First-principles data

| Compound | Symmetry | Theory | Refractive index at 589 nm (E ⊥ c) | Refractive index nc at 589 nm |
|---|---|---|---|---|
| CsCaH₂F | P4/mmm | r2SCAN shifted to the HSE06 gap | 1.72 | 1.71 |